First-principles data

We ran LDA on Ni<sub>3</sub>AuIn<sub>8</sub> in Pm-3m (remark: doubtful) and found that its energy of mixing ΔE<sub>mix</sub> (reference states: AuIn<sub>2</sub> and NiIn<sub>2</sub>, both in space group Fm-3m) is 9.160 meV/atom. We ran rSCAN on NiAu<sub>3</sub>In<sub>8</sub> in Pm-3m (remark: doubtful: it includes the strain energy of another functional's geometry) and found that its energy of mixing ΔE<sub>mix</sub> (reference states: AuIn<sub>2</sub> and NiIn<sub>2</sub>, both in space group Fm-3m) is 0.451 meV/atom.